{"formula": "monoclinic Co₃NiC₂", "sg": "Pm", "case": "(001) in-plane biaxial strain of -1.2%", "xc": "SCAN", "density of states within about 0.2 eV of the Fermi level [states/eV per atom]": 0.560}
{"formula": "trigonal Co₂NBr", "sg": "P3m1", "xc": "PBEsol", "remark": "doubtful", "density of states within about 0.2 eV of the Fermi level [states/eV per atom]": 0.994, "mean Fermi velocity [10⁵ m/s]": 1.746, "spin polarisation near the Fermi level [%]": -13.48, "largest spin moment on one atom [μB]": 1.492}
{"formula": "Sn3Ge2C", "sg": "P3m1", "case": "-3.6% biaxial strain in the (0001) plane, other dimensions held", "xc": "PBEsol+SOC", "density of states within about 0.2 eV of the Fermi level [states/eV per atom]": 0.298}
{"formula": "monoclinic ordered InSbSe₀.₅Te₂.₅", "sg": "Cm", "case": "lattice fixed to that of Bi₂Sb₂SeTe₅", "xc": "PBE+D3(BJ)", "density of states within about 0.2 eV of the Fermi level [states/eV per atom]": 0.281}